Simulation summary

[PBEsol] CrHfB4(221) surface (space group Cmmm): surface formation energy = 2.72 J/m^2
[r2SCAN+U] Zn9Mn3P8O32(001) surface (space group P-1): surface formation energy = 0.58 J/m^2
[r2SCAN+rVV10] MnCd2Te3(10-12) surface (space group P3m1): surface formation energy = 0.45 J/m^2
[r2SCAN+rVV10] Be4Te3Se(113) surface (space group P-4m2): surface formation energy = 0.71 J/m^2